{"formula": "alpha-MoSi2", "sg": "I4/mmm", "xc": "r²SCAN+rVV10", "work of adhesion Wad on GaN(101̄0) (r2SCAN+rVV10) [J/m^2]": 2.81, "interfacial energy with GaN(101̄0) (r2SCAN+rVV10) [J/m^2]": 2.02, "Wad/W_coh with GaN(101̄0) (r²SCAN+rVV10)": 0.51}